DFT results

Q: What does r2SCAN-D4//ωB97X-D3(BJ) give for gaseous HtBu-amd (name: N,N'-di-tert-butylacetamidine) (remark: this method's mean absolute error is over its lab check's limit)?
A: The ionisation energy (vertical) is 7.57 eV.

Task: estimate the B2GP-PLYP-D3(BJ)//ωB97X-D3(BJ) result for gaseous Ir(hfac) (name: (hexafluoroacetylacetonato)iridium) (remark: not checked against measurements).
Answer: ionisation energy (vertical) 8.14 eV, IP_ad 8.08 eV, EA_adiab 1.47 eV and negative-ion vertical detachment energy 1.89 eV

Task: estimate the CCSD(T)//ωB97X-D3(BJ) result for gaseous ZrO (name: zirconium monoxide) (remark: not checked against measurements; a ground state's spin is unsure; not a one-electron transition, so may not be a spectrum's first strong band).
Answer: ionisation energy (vertical) 6.88 eV

Q: What does PBE0-D3(BJ)//ωB97X-D3(BJ) give for gaseous Si(SiH3) (name: (silyl)silicon) (remark: not checked against measurements)?
A: The ionisation energy (vertical) is 7.88 eV, the electron affinity at the fixed neutral geometry is 1.70 eV, the EA_adiab is 1.84 eV and the negative-ion vertical detachment energy is 1.92 eV.

Q: What does PBE0-D3(BJ)//ωB97X-D3(BJ) give for gaseous ScCl2(SH) (name: dichloro(sulfanyl)scandium) (remark: not checked against measurements)?
A: The ionisation energy (vertical) is 10.19 eV, the IP_ad is 9.52 eV, the electron affinity at the fixed neutral geometry is 1.48 eV, the EA_adiab is 1.71 eV and the negative-ion vertical detachment energy is 1.96 eV.

Task: estimate the CCSD(T)//ωB97X-D3(BJ) result for gaseous SiCp (name: (cyclopentadienyl)silicon) (remark: not checked against measurements).
Answer: ionisation energy (vertical) 5.91 eV and IP_ad 4.95 eV

Task: estimate the CCSD(T)//ωB97X-D3(BJ) result for gaseous V(SH)4 (name: tetrakis(sulfanyl)vanadium) (remark: not checked against measurements; a large triples correction).
Answer: ionisation energy (vertical) 8.21 eV, IP_ad 7.89 eV, electron affinity at the fixed neutral geometry 2.25 eV, EA_adiab 2.72 eV and negative-ion vertical detachment energy 3.12 eV

Q: What does r2SCAN-D4//ωB97X-D3(BJ) give for gaseous PbO (name: lead monoxide) (remark: not checked against measurements)?
A: The ionisation energy (vertical) is 9.47 eV, the IP_ad is 9.10 eV, the electron affinity at the fixed neutral geometry is 0.79 eV, the EA_adiab is 0.90 eV and the negative-ion vertical detachment energy is 0.90 eV.

Q: What does r2SCAN-D4//ωB97X-D3(BJ) give for gaseous GaCl3(NHMe2) (name: trichloro(dimethylamine)gallium) (remark: not checked against measurements)?
A: The ionisation energy (vertical) is 10.08 eV, the adiabatic ionisation potential (AIP) for forming the cation as weakly bound fragments is 9.13 eV, the EA_adiab is 0.68 eV and the negative-ion vertical detachment energy is 2.43 eV.

Q: What does CCSD(T)//ωB97X-D3(BJ) give for gaseous AsOCl (name: chlorooxoarsenic) (remark: not checked against measurements)?
A: The ionisation energy (vertical) is 11.06 eV, the IP_ad is 10.86 eV, the electron affinity at the fixed neutral geometry is 1.32 eV, the EA_adiab is 1.65 eV and the negative-ion vertical detachment energy is 1.82 eV.

Q: What does r2SCAN-D4//ωB97X-D3(BJ) give for gaseous AlMe2(OiPr) (name: isopropoxodimethylaluminium (DMAI)) (remark: not checked against measurements)?
A: The ionisation energy (vertical) is 9.03 eV and the IP_ad is 8.63 eV.

Q: What does PBE0-D3(BJ)//ωB97X-D3(BJ) give for gaseous PdCp(OH) (name: (cyclopentadienyl)(hydroxo)palladium) (remark: not checked against measurements; a ground state's spin is unsure)?
A: The ionisation energy (vertical) is 7.63 eV, the IP_ad is 7.32 eV, the electron affinity at the fixed neutral geometry is 1.19 eV and the EA_adiab is 1.76 eV.

Task: estimate the PBE0-D3(BJ)//ωB97X-D3(BJ) result for gaseous SiMe2I2 (name: diiododimethylsilane) (remark: not checked against measurements).
Answer: ionisation energy (vertical) 8.92 eV, adiabatic ionization energy (AIE) including structural rearrangement of the cation 8.66 eV, EA_adiab 0.83 eV and negative-ion vertical detachment energy 2.22 eV

Q: What does ωB97M-V//ωB97X-D3(BJ) give for gaseous Mo(PhEt) (name: (ethylbenzene)molybdenum) (remark: not checked against measurements)?
A: The ionisation energy (vertical) is 5.75 eV, the IP_ad is 5.76 eV, the electron affinity at the fixed neutral geometry is 0.32 eV, the EA_adiab is 0.38 eV and the negative-ion vertical detachment energy is 0.34 eV.

Q: What does r2SCAN-D4//ωB97X-D3(BJ) give for gaseous GaI (name: gallium monoiodide) (remark: this method's mean absolute error is over its lab check's limit)?
A: The ionisation energy (vertical) is 9.03 eV.

Q: What does CCSD(T)//ωB97X-D3(BJ) give for gaseous AlHBr (name: bromohydridoaluminium) (remark: not checked against measurements)?
A: The ionisation energy (vertical) is 8.14 eV, the electron affinity at the fixed neutral geometry is 1.30 eV, the EA_adiab is 1.74 eV and the negative-ion vertical detachment energy is 2.14 eV.